Calculated properties

Si-O bond breaking by the HF/H₃O⁺ pair in the water-solvated Si(CH₃)₃-OH cluster model of a low-dielectric-constant organosilicate, 3 further explicit waters, etchant at 1 mol/L, its parts already together, direct path with no adduct; r2SCAN-D4/SMD//B3LYP-D4 (remark: this method missed its lab check); G(reactant complex) − G(separated reactants) at 25 °C 20.3 kJ mol⁻¹; Gibbs energy at 25 °C of the activated complex (formation of Si–F, rupture of Si–O, 3 hydrogen transfers) taking the separated reactants as zero 59.2 kJ mol⁻¹; ΔG(separated reactants → product complex) at 25 °C -7.1 kJ mol⁻¹
the aqueous cleavage of the B-O bond of B(OH)2-OSi(OH)3 (a cluster model of borosilicate glass) by HF2⁻, 3 further explicit waters, etchant at 1 mol/L, associative path; PBE0-D3(BJ)/SMD//B3LYP-D4 (remark: this method missed its lab check); G(reactant complex) − G(separated reactants) at 25 °C -2.3 kJ mol⁻¹; free energy of TS1 (B–F formation with H transfer) relative to the isolated reactants at 25 °C 38.0 kJ mol⁻¹; ΔG(INT1, adduct) at 25 °C relative to separated reactants 6.5 kJ mol⁻¹; TS2 free energy referenced to the free reactants (H-transfer step, T = 25 °C) 14.1 kJ mol⁻¹; Gibbs free energy of the second intermediate (adduct) relative to the separated reactants at 25 °C 4.9 kJ mol⁻¹; free energy of the third transition state (B-O bond breaking with hydrogen transfer) with respect to the isolated reactants at 25 °C 35.3 kJ mol⁻¹
the aqueous oxidation of the Ga-As bond of Ga(OH)2(H2O)-AsH2 (a cluster model of GaAs) by H2O2, 2 further explicit waters, etchant at 1 mol/L, multistep oxidation; ωB97M-V/SMD//B3LYP-D4 (remark: this method missed its lab check; includes the metal's uptake of water; the metal may hold too few waters); G(reactant complex) − G(separated reactants) at 25 °C 0.8 kJ mol⁻¹; Gibbs energy of the intermediate relative to the separated reactants (with the bond whole and no new group other than water on the metal after the oxidant has split, 25 °C) -278.0 kJ/mol; Gibbs energy of the second transition state relative to the separated reactants (Ga-O forms and Ga-As breaks, 25 °C) -265.5 kJ/mol; ΔG(separated reactants → product complex) at 25 °C -315.7 kJ mol⁻¹
Si-N bond scission by aqueous HF in Si(NH₂)(OH)₂-N(SiH₃)₂ (a model cluster for Si3N4), 3 further explicit waters, etchant at 1 mol/L, associative path; LC-ωPBE-D3(BJ)/SMD//B3LYP-D4 (remark: this method missed its lab check); G(reactant complex) − G(separated reactants) at 25 °C -2.6 kJ mol⁻¹; G_rel of the 1st TS (forming Si–F bond, 25 °C, zero at separated reactants) 23.8 kJ mol⁻¹; ΔG(INT1, adduct) at 25 °C relative to separated reactants -31.4 kJ mol⁻¹; Gibbs free energy of the second intermediate (adduct) relative to the separated reactants at 25 °C 42.3 kJ mol⁻¹; G(INT3, adduct) − G(separated reactants) at 25 °C 25.1 kJ mol⁻¹; Gibbs free energy of the fourth transition state (Si-N bond cleavage) relative to the separated reactants at 25 °C 25.3 kJ mol⁻¹
aqueous cleavage of the B-O bond of [B(OH)F2-OSiH3]⁻ (a cluster model of borosilicate glass) by acid hydrolysis with H3O⁺, 3 further explicit waters, etchant at 1 mol/L, dissociative path; LC-ωPBE-D3(BJ)/SMD//B3LYP-D4 (remark: this method missed its lab check); G(reactant complex) − G(separated reactants) at 25 °C 8.0 kJ mol⁻¹; Gibbs energy of the first transition state relative to the separated reactants (B-O breaks, 25 °C) 64.5 kJ/mol; G_INT − ΣG(isolated reactants) at 25 °C for the bond-broken intermediate with the vacated site unoccupied 58.9 kJ mol⁻¹; ΔG(separated reactants → product complex) at 25 °C 18.0 kJ mol⁻¹
aqueous cleavage of the Sn-O bond of Sn(OH)3-OSn(OH)2CH3 (a cluster model of a tin-oxo resist) by acid hydrolysis with H3O⁺, 3 further explicit waters, etchant at 1 mol/L, hydrolysis; ωB97M-V/SMD//B3LYP-D4 (remark: this method missed its lab check; includes the metal's uptake of water; the metal may hold too few waters; forms with a further bridge, which can be much lower, were left out); G(reactant complex) − G(separated reactants) at 25 °C -58.6 kJ mol⁻¹; Gibbs free energy of activation for Sn–O bond cleavage at 25 °C relative to the separated reactants 1.4 kJ mol⁻¹; ΔG(separated reactants → product complex) at 25 °C -39.5 kJ mol⁻¹
the aqueous cleavage of the Hf-O bond of Hf(OH)3-OAl(OH)2(H2O) (a cluster model of doped or mixed HfO2) by F⁻, 3 further explicit waters, etchant at 1 mol/L, a path on which the metal first binds the new group; PBE0-D3(BJ)/SMD//B3LYP-D4 (remark: this method missed its lab check; includes the metal's uptake of water; the metal may hold too few waters; forms with a further bridge, which can be much lower, were left out); G(reactant complex) − G(separated reactants) at 25 °C -56.8 kJ mol⁻¹; G_rel of the 1st TS (forming Hf–F bond, 25 °C, zero at separated reactants) -14.8 kJ mol⁻¹; Gibbs energy with respect to the infinitely separated reactants of the intermediate with the bond intact and a new group other than water coordinated to the metal at 25 °C -84.8 kJ mol⁻¹; ΔG‡(TS2) with respect to the separated reactants for Hf–O bond scission at 25 °C -36.5 kJ mol⁻¹; ΔG(separated reactants → product complex) at 25 °C -73.7 kJ mol⁻¹
reaction in which H₂O₂ oxidizes the Si-Si bond of the silicon model cluster SiH₂(OH)-SiF₃ in water, 3 further explicit waters, etchant at 1 mol/L, multistep oxidation; LC-ωPBE-D3(BJ)/SMD//B3LYP-D4 (remark: this method missed its lab check); G(reactant complex) − G(separated reactants) at 25 °C 25.3 kJ mol⁻¹; free energy of TS1 (Si–O formation with H transfer) relative to the isolated reactants at 25 °C 21.7 kJ mol⁻¹; G_rel (intermediate, scissile bond intact, 25 °C, zero at separated reactants) 23.6 kJ mol⁻¹; Gibbs energy at 25 °C of the second activated complex (formation of Si–O, scission of Si–Si and O–O, transfer of hydrogen) taking the separated reactants as zero 67.0 kJ mol⁻¹; ΔG(separated reactants → product complex) at 25 °C -550.0 kJ mol⁻¹
Ga-P bond breaking by H2O, with assistance from NH₃, in the water-solvated Ga(OH)₂(H₂O)-PH₂ cluster model of GaP, 3 further explicit waters, etchant at 1 mol/L, hydrolysis; ωB97M-V/SMD//B3LYP-D4 (remark: this method missed its lab check; includes the metal's uptake of water; the metal may hold too few waters); G(reactant complex) − G(separated reactants) at 25 °C -22.0 kJ mol⁻¹; ΔG‡ of the first step (H transfer) measured from the separated reactants at 25 °C 57.5 kJ mol⁻¹; relative Gibbs free energy of the intermediate at 25 °C (bond not yet cleaved, nothing new on the metal centre apart from water, separated reactants = 0) 4.6 kJ mol⁻¹; ΔG(separated reactants → product complex) at 25 °C -25.4 kJ mol⁻¹
aqueous oxidation of the Si-H bond of Si(SiH3)(NH2)(OH)-H (a cluster model of silicon with nitrogen) by peracetic acid, 3 further explicit waters, etchant at 1 mol/L, multistep oxidation; LC-ωPBE-D3(BJ)/SMD//B3LYP-D4 (remark: this method missed its lab check); G(reactant complex) − G(separated reactants) at 25 °C 26.7 kJ mol⁻¹; G_rel of the 1st TS (forming Si–O bond, 25 °C, zero at separated reactants) 36.0 kJ mol⁻¹; G_rel of the intermediate (adduct, 25 °C, separated reactants as reference) -7.5 kJ mol⁻¹; G(TS2) − G(separated reactants) at 25 °C (TS2: H–O formation, Si–H and O–O cleavage) 62.4 kJ mol⁻¹; ΔG(separated reactants → product complex) at 25 °C -462.1 kJ mol⁻¹
aqueous cleavage of the Al-N bond of [Al(OH)3-NH2]⁻ (a cluster model of AlN in an alkali) by H2O2 (keeping its O-O bond), 3 further explicit waters, etchant at 1 mol/L, a path on which the metal first binds the new group; PBE0-D3(BJ)/SMD//B3LYP-D4 (remark: this method missed its lab check; includes the metal's uptake of water; the metal may hold too few waters); G(reactant complex) − G(separated reactants) at 25 °C -56.8 kJ mol⁻¹; G_rel of the 1st TS (forming Al–O bond, 25 °C, zero at separated reactants) -17.5 kJ mol⁻¹; Gibbs energy with respect to the infinitely separated reactants of the intermediate with the bond intact and a new group other than water coordinated to the metal at 25 °C -57.9 kJ mol⁻¹; ΔG‡(TS2) with respect to the separated reactants for Al–N bond scission at 25 °C -43.9 kJ mol⁻¹; ΔG(separated reactants → product complex) at 25 °C -68.3 kJ mol⁻¹
water-induced splitting of the Si–N linkage of Si(NH₂)₃-N(SiH₃)₂ (a molecular model of silicon nitride) in aqueous media, 3 further explicit waters, in pure water, associative path; ωB97M-V/SMD//B3LYP-D4 (remark: this method missed its lab check); G(reactant complex) − G(separated reactants) at 25 °C 14.3 kJ mol⁻¹; G_rel of the 1st TS (forming Si–O bond, 25 °C, zero at separated reactants) 83.7 kJ mol⁻¹; ΔG(INT1, adduct) at 25 °C relative to separated reactants 1.0 kJ mol⁻¹; Gibbs free energy of the second intermediate (adduct) relative to the separated reactants at 25 °C 56.6 kJ mol⁻¹; G(TS3, Si-N breaking) − ΣG(isolated reactants) at 25 °C 64.7 kJ mol⁻¹; ΔG(separated reactants → product complex) at 25 °C -43.6 kJ mol⁻¹
aqueous oxidation of the Si-B bond of SiH2(OH)-BH3⁻ (a cluster model of boron-doped silicon) by HO2⁻, 3 further explicit waters, etchant at 1 mol/L, one-step oxidation; ωB97M-V/SMD//B3LYP-D4 (remark: this method missed its lab check; continuum solvation is poor at so high a charge); G(reactant complex) − G(separated reactants) at 25 °C 18.1 kJ mol⁻¹; Gibbs energy of the transition state relative to the separated reactants (Si-O forms, B-O forms, Si-B breaks, O-O breaks and H transfer, 25 °C) 87.8 kJ/mol; ΔG(separated reactants → product complex) at 25 °C -470.7 kJ mol⁻¹
the aqueous cleavage of the Si-O bond of SiH-O at a corner of the cage Si4O6, whose other corners bear H (a cluster model of hydrogen silsesquioxane) by water, 3 further explicit waters, in pure water, associative path; r2SCAN-D4/SMD//B3LYP-D4 (remark: this method missed its lab check); G(reactant complex) − G(separated reactants) at 25 °C 25.5 kJ mol⁻¹; ΔG(INT1, adduct) at 25 °C relative to separated reactants 19.0 kJ mol⁻¹; Gibbs free energy of the second intermediate (adduct) relative to the separated reactants at 25 °C 39.2 kJ mol⁻¹; ΔG(separated reactants → product complex) at 25 °C -65.1 kJ mol⁻¹
Si–H bond scission by HF₂⁻(aq) in the SiGe model cluster SiH₂(GeH₃)–H, 3 further explicit waters, etchant at 1 mol/L, associative path; ωB97M-V/SMD//B3LYP-D4 (remark: this method missed its lab check); G(reactant complex) − G(separated reactants) at 25 °C 29.9 kJ mol⁻¹; G_rel of the 1st TS (forming Si–F bond, 25 °C, zero at separated reactants) 62.3 kJ mol⁻¹; G_rel of the intermediate (adduct, 25 °C, separated reactants as reference) 54.7 kJ mol⁻¹; ΔG‡ of TS2 (Si–H scission with H transfer, 25 °C) measured from the separated reactants 73.1 kJ mol⁻¹; ΔG(separated reactants → product complex) at 25 °C -53.7 kJ mol⁻¹
breaking of the Si-Ge bond in a cluster model of SiGe, SiH(GeH₃)₂-GeH₃, on reaction with F⁻ in the aqueous phase, 3 further explicit waters, etchant at 1 mol/L, associative path; ωB97M-V/SMD//B3LYP-D4 (remark: this method missed its lab check); G(reactant complex) − G(separated reactants) at 25 °C 36.8 kJ mol⁻¹; G_rel of the 1st TS (forming Si–F bond, 25 °C, zero at separated reactants) 69.3 kJ mol⁻¹; ΔG(INT1, adduct) at 25 °C relative to separated reactants 53.2 kJ mol⁻¹; G(INT2) − G(separated reactants) at 25 °C (bond broken, new group on the center) 75.6 kJ mol⁻¹; relative Gibbs energy of TS3 at 25 °C (Si-O bond formation and H transfer, separated reactants = 0) 93.3 kJ mol⁻¹; ΔG(separated reactants → product complex) at 25 °C -5.3 kJ mol⁻¹
aqueous-phase reaction of F⁻ with SiHF₂-SiH₃ (Si cluster model) that breaks the Si-Si bond, 3 further explicit waters, etchant at 1 mol/L, associative path; r2SCAN-D4/SMD//B3LYP-D4 (remark: this method missed its lab check); G(reactant complex) − G(separated reactants) at 25 °C 28.5 kJ mol⁻¹; G_rel of the 1st TS (forming Si–F bond, 25 °C, zero at separated reactants) 28.8 kJ mol⁻¹; ΔG(INT1, adduct) at 25 °C relative to separated reactants -13.3 kJ mol⁻¹; Gibbs free energy of TS2 (Si–O bond formation) relative to the separated reactants at 25 °C 15.5 kJ mol⁻¹; Gibbs free energy of the second intermediate (adduct) relative to the separated reactants at 25 °C 11.8 kJ mol⁻¹; Gibbs energy of the third transition state relative to the separated reactants (Si-Si breaks, 25 °C) 48.1 kJ/mol
aqueous cleavage of the Si-O bond of Si(CH3)2-O in the ring Si(CH3)2O(SiH2O)2 (a cluster model of a low-k organosilicate) by water (helped by H3PO4), 3 further explicit waters, etchant at 1 mol/L, direct path with no adduct; LC-ωPBE-D3(BJ)/SMD//B3LYP-D4 (remark: this method missed its lab check); G(reactant complex) − G(separated reactants) at 25 °C 20.3 kJ mol⁻¹; ΔG‡ relative to separated reactants (Si-O forming, Si-O breaking, 2 H transfers, 25 °C) 90.1 kJ mol⁻¹; ΔG(separated reactants → product complex) at 25 °C 20.8 kJ mol⁻¹
oxidation of a model Si(100) site by H₂O₂ in water (Si-Si bond of SiHF-Si, edge of a Si10 cage with H caps), 3 further explicit waters, etchant at 1 mol/L, multistep oxidation; r2SCAN-D4/SMD//B3LYP-D4 (remark: this method missed its lab check); G(reactant complex) − G(separated reactants) at 25 °C 28.1 kJ mol⁻¹; G_rel of the intermediate (adduct, 25 °C, separated reactants as reference) 38.5 kJ mol⁻¹; ΔG‡ of TS2 measured from the separated reactants at 25 °C (Si–O formation with Si–Si and O–O scission and 2 H transfers) 41.4 kJ mol⁻¹; ΔG(separated reactants → product complex) at 25 °C -464.7 kJ mol⁻¹
Si–H bond cleavage in SiH(SiH₃)₂-H (Si cluster model) by H2O in aqueous solution, no further explicit waters, etchant at 1 mol/L, direct path with no adduct; DLPNO-CCSD(T)/CBS//B3LYP-D4 plus ωB97M-V/SMD solvation (remark: this method missed its lab check); G(reactant complex) − G(separated reactants) at 25 °C 11.1 kJ mol⁻¹; relative Gibbs free energy of the TS for Si–O formation, Si–H cleavage and H transfer at 25 °C (separated reactants = 0) 192.8 kJ mol⁻¹; ΔG(separated reactants → product complex) at 25 °C -27.2 kJ mol⁻¹
the aqueous cleavage of the Si-Cl bond of Si(OSiH3)3-Cl (a cluster model of SiO2 with leftover Cl) by OH⁻, 3 further explicit waters, etchant at 1 mol/L, direct path with no adduct; LC-ωPBE-D3(BJ)/SMD//B3LYP-D4 (remark: this method missed its lab check); G(reactant complex) − G(separated reactants) at 25 °C 41.7 kJ mol⁻¹; transition-state free energy relative to infinitely separated reactants at 25 °C (Si–O bond forms as Si–Cl bond breaks) 52.7 kJ mol⁻¹; ΔG(separated reactants → product complex) at 25 °C -92.9 kJ mol⁻¹
aqueous oxidation of the Si-Si bond of Si(OH)3-SiH3 (a cluster model of silicon) by peracetic acid with HF, 3 further explicit waters, etchant at 1 mol/L, its parts already together, multistep oxidation; r2SCAN-D4/SMD//B3LYP-D4 (remark: this method missed its lab check); G(reactant complex) − G(separated reactants) at 25 °C 9.4 kJ mol⁻¹; free energy of activation from the separated reactants to the first transition state at 25 °C (Si–O bond formation with 2 hydrogen transfers) 56.4 kJ mol⁻¹; G_rel of the intermediate (adduct, 25 °C, separated reactants as reference) 53.8 kJ mol⁻¹; Gibbs energy at 25 °C of the second activated complex (formation of Si–O, scission of Si–Si and O–O, transfer of hydrogen) taking the separated reactants as zero 41.2 kJ mol⁻¹; ΔG(separated reactants → product complex) at 25 °C -527.1 kJ mol⁻¹
the aqueous cleavage of the Ge-Ge bond of GeH2F-GeH3 (a cluster model of germanium) by F⁻, 3 further explicit waters, etchant at 1 mol/L, direct path with no adduct; r2SCAN-D4/SMD//B3LYP-D4 (remark: this method missed its lab check); G(reactant complex) − G(separated reactants) at 25 °C 35.9 kJ mol⁻¹; Gibbs energy of the first transition state relative to the separated reactants (Ge-F forms, Ge-O forms and Ge-Ge breaks, 25 °C) 122.9 kJ/mol; G_rel of the intermediate after bond scission and attachment of a new group to the center (25 °C, reference: separated reactants) 109.2 kJ mol⁻¹; TS2 free energy referenced to the free reactants (H-transfer step, T = 25 °C) 111.4 kJ mol⁻¹; ΔG(separated reactants → product complex) at 25 °C 11.7 kJ mol⁻¹
neutral aqueous hydrolysis of Si(NH₂)₃–NHSi(CH₃)₃ (a cluster mimicking SiCN) at the Si–N bond, 3 further explicit waters, in pure water, associative path; LC-ωPBE-D3(BJ)/SMD//B3LYP-D4 (remark: this method missed its lab check); G(reactant complex) − G(separated reactants) at 25 °C 5.5 kJ mol⁻¹; G_rel of the 1st TS (forming Si–O bond, 25 °C, zero at separated reactants) 75.3 kJ mol⁻¹; ΔG(INT1, adduct) at 25 °C relative to separated reactants -8.5 kJ mol⁻¹; TS2 free energy referenced to the free reactants (H-transfer step, T = 25 °C) 18.7 kJ mol⁻¹; Gibbs free energy of the second intermediate (adduct) relative to the separated reactants at 25 °C 16.2 kJ mol⁻¹; TS3 free energy referenced to the free reactants (H transfer, 25 °C) 15.0 kJ mol⁻¹